* monoclinic gallium oxide, Al–Ca defect pair (Al_Ga–Ca_Ga), charge +1, spin 1, on the Ga site with 6 O at a mean 2.00 Å and the Ga site with 6 O at a mean 2.00 Å, about C1 symmetry, nucleus: Ga with 4 O at 1.80 to 1.90 Å, 1.9 Å from the atom with the most spin: HSE06 (remark: the isotropic part lacks core polarization) ⁶⁹Ga principal hyperfine coupling constant (smallest in magnitude) -35.9 MHz, middle principal value of A(⁶⁹Ga) by magnitude -38.1 MHz, principal value of A(⁶⁹Ga) with the greatest magnitude -39.5 MHz
* wurtzite GaN (P63mc), Fe on Ga's site next to P on N's site, charge +1, spin 2, about C3v symmetry, nucleus: Ga with 4 N at 1.96 Å, 5.58 Å from the atom with the most spin: HSE06 (remark: may be spin-contaminated; the isotropic part lacks core polarization) ⁶⁹Ga principal hyperfine coupling constant (smallest in magnitude) -1.51 MHz, middle principal value of A(⁶⁹Ga) by magnitude -1.73 MHz, principal value of A(⁶⁹Ga) with the greatest magnitude -1.73 MHz